Rh2BaSb2 (space group I4/mmm) was studied in r2SCAN, where its calculated band gap equals 0.00 eV. Ga2MgSr (space group R3m) was studied in HSEsol, where its calculated band gap equals 0.00 eV. Within SevenNet-l3i5 (machine-learned potential), ZnNbHfC (space group P-3m1) is found to have a formation energy of -0.47 eV/atom. Within PBEsol, AuLa2LiO2Se2 (space group P-4m2) is found to have a hole mass (harmonic mean over directions) of 0.454 m_e, a shear modulus (Hill average) of 34.12 GPa, a Young's modulus (Hill average) of 88.88 GPa, an elastic constant C11 of 147.1 GPa and an elastic constant C12 of 51.05 GPa. VMgO3 (space group Cmcm) (+1.6% (100) biaxial strain, out-of-plane dimension fixed) was studied in PET-OMat-S (machine-learned potential), where its lowest optical phonon at the zone centre (negative if imaginary) equals 106.8 cm⁻¹. B3Al2As4Sb (space group R3m) was studied in PBEsol, where its lowest optical phonon at the zone centre (negative if imaginary) equals 50.65 cm⁻¹. Within PBEsol, BaSr2Zn (space group I4/mmm) is found to have a density of states within about 0.2 eV of the Fermi level of 0.944 states/eV per atom. Within LDA (VWN), AlCuV2 (space group I4/mmm) is found to have a density of states within about 0.2 eV of the Fermi level of 0.784 states/eV per atom and a mean Fermi velocity of 3.323 10⁵ m/s. Within PBEsol, AuAgY2Ca2Te6 (space group Amm2) ((001) in-plane biaxial strain of -2%) is found to have a volume of 27.4 Å³/atom. Within PBEsol, In3Ti5 (space group Cmmm) is found to have a lowest optical phonon at the zone centre (negative if imaginary) of 83.64 cm⁻¹. Within PET-OMat-S (machine-learned potential), Ti4RuCu (space group P4/mmm) is found to have an elastic constant C44 of 75.56 GPa, a Poisson's ratio (Hill average) of 0.297, a longitudinal speed of sound in a polycrystal of 5.848 km/s, a transverse speed of sound in a polycrystal of 3.142 km/s and an elastic Debye temperature of 419.6 K. Within MACE-MPA-0 (machine-learned potential), V3NbC4 (space group Pmmm) is found to have a volume of 9.6 Å³/atom.